Simulation summary

Pd5Au4Ag2 (P-1), Cu substituting for Ag, 1 in 6 | DFT (PBEsol) | DOS near E_F (about ±0.4 eV) 0.708 states/eV per atom
Co3CuAu5In6 (P31m), middle pair | DFT (PBEsol) | DOS near E_F (about ±0.4 eV) 0.776 states/eV per atom | spin polarisation in the vicinity of the Fermi level -39.21 % | highest spin moment of any atom 1.031 μ_B | pair interaction energy (negative = attractive) -0.087 eV
(11-20) Hf6CN2 surface (P-31m), 11.1 Å film | rev-vdW-DF2 | DOS near E_F (about ±0.2 eV) 0.905 states/eV per atom
(11-20) BaBePH surface (P3m1), 9.9 Å film | DFT (PBEsol) | calculated band-gap energy 1.24 eV
ordered Sn0.375Ge0.625 (Cm), neutral Sn vacancy (site 3 of 3), 32-atom cell | HSE06 hybrid DFT | DOS near E_F (about ±0.4 eV) 0.129 states/eV per atom
(101) Y5Sc4In4 surface (I4/m), 4.4 Å film | HSE06 hybrid DFT | DOS near E_F (about ±0.2 eV) 0.549 states/eV per atom
(100) InAl4PSb4 surface (I-4), 4.8 Å film | r2SCAN meta-GGA (remark: doubtful) | workfunction 4.96 eV
WSeTe (C2/m) | rVV10 | calculated band-gap energy 0.00 eV